Calculations on a Ge atom occupying a Si lattice site adjacent to a P atom occupying a Si lattice site in β-Si3N4 with PBE0 (remark: Ge_Si–P_Si(-3) has rearranged away from the named sites; some electrons of Ge_Si–P_Si(-3) may be the host's own) yield a trap level Et − Ev (-/3-) of 5.41 eV.

With r2SCAN meta-GGA, we obtain for the (211) surface of fluorite ZrO2 (terminated by half a plane of ZrO2, with ZrO2 beneath, from the bulk band edges) an IP of 6.64 eV.

With HSE06 hybrid DFT, we obtain for the (100) surface of NiB4O7 (Cmcm) (ending in O over B, from the bulk band edges) an IP of 10.72 eV.

Calculations on the (001) surface of monoclinic Sc2GeO5 (C2/c) (terminated by half a plane of Sc, with O, O, 2 O, Sc, GeO, GeO, Sc, 2 O, O, O and 2 Sc beneath, from the bulk band edges) with r2SCAN meta-GGA yield an E_vac − E_CBM of 1.03 eV.

Calculations on Ba3MgNb2O9 (P-3m1) with r2SCAN meta-GGA yield an energy above the hull (EAH) of 0.0 meV atom⁻¹, a cohesive energy of 6.30 eV/atom and a mass density of 6.18 g/cm³. In experiments on it, the density is 6.236 g/cm³ (1:2 ordered hexagonal perovskite, theoretical density from lattice parameters).

Calculations on the (010) surface of orthorhombic Y2IrPtIn4 (Amm2) (Y2IrPtIn4-terminated, with Y2IrPtIn4 beneath) with r2SCAN meta-GGA yield an average surface stress (fxx + fyy)/2 (positive in tension) of 1.7 N/m.

With r2SCAN with HSE06 band edges, we obtain for Mg on Y's site in Y2WO6 (P212121) (site 4a at 0.02 0.1 0.47) an acceptor ionization energy (0/-) of 1.32 eV and a trap depth Ec − Et (0/-) of 3.66 eV.

Calculations on the (11-2) surface of beta-SrGe(PO4)2 (O-terminated, with O and 2 O beneath) with r2SCAN meta-GGA yield an outward displacement of the outermost O atoms relative to the slab centre of -0.14 Å.

With r2SCAN with HSE06 band edges, we obtain for Au on Ba's site in BaAuSF (Cmme) (in the growth that favours it most) (remark: further charges may be stable) an E_form (EF at midgap) of 1.12 eV.

With r2SCAN meta-GGA, we obtain for the (101) surface of orthorhombic Cu3Mo2O9 (Pnma) (terminated by 2 O (out of 3 O), with Cu, 2 O (out of 3 O), Mo (out of MoO), O (out of MoO), O (out of 3 O), Mo, O (out of 3 O) and O beneath, from the bulk band edges) an IP of 7.18 eV.

With HSE06 hybrid DFT, we obtain for an Y atom occupying a Hf lattice site adjacent to a vacancy on the O sublattice in ferroelectric orthorhombic HfO2 (remark: the host may rearrange around Y_Hf(+1)) a pairing energy (Fermi level at the host's own trapped hole's level, > 0 is attractive) of 0.36 eV.

Calculations on an Al atom occupying a Ti lattice site in orthorhombic TiSn7O16 (Immm) with r2SCAN with HSE06 band edges (remark: further charges may be stable) yield a ZPL energy for electron capture by the 0 charge state of 2.45 eV, a Franck–Condon shift for electron capture at charge 0 of 1.05 eV, an average phonon energy for electron capture in charge state 0 of 60 meV, a lower bound on the HR factor for electron capture at charge 0 of 17.4, a classical barrier height Eb for radiationless electron capture at defect charge 0 of 0.46 eV and a luminescence band maximum for radiative capture of an electron by the defect with charge 0 of 1.40 eV.